DFT results

1. ZnMnCl4 [R-3m], (0001) surface: r2SCAN+U+rVV10 surface energy 0.11 J/m²
2. Ti2AlSi3 [Amm2], (115)-oriented surface: r²SCAN surface energy 1.79 J/m²
3. Ba2La2O5 [Pnma], (100)-oriented surface: r²SCAN surface energy 0.76 J/m²
4. Y5Au2 [C2/c], (201) surface: r²SCAN surface energy 1.21 J/m²